First-principles data

Mg6PtAu2 [P-62m], 197Au Mössbauer spectrum by r²SCAN => Au quadrupole splitting 0.37 mm/s, Vzz(Au) 3.44 ×10²¹ V/m², EFG asymmetry parameter η at the Au site 0.00